Computed values

formula; space group; case; theory; result
PdZnAl₆; Pmmm, orthorhombic; neutral oxygen interstitial (Oᵢ), 32-atom supercell, elemental reference states; GGA-PBE; defect formation enthalpy ΔHf -3.24 eV
Ta₂As₃P; Cm, monoclinic; -; GGA-PBEsol; E_form -0.57 eV per atom